Zn₂Sn₂PBi₂Sb [P1] / r2SCAN (remark: doubtful: it includes the strain energy of another functional's geometry) / mixing enthalpy with respect to C2 Zn₂Sn₂PSb₃ and C2 Zn₂Sn₂PBi₃ -0.854 meV/atom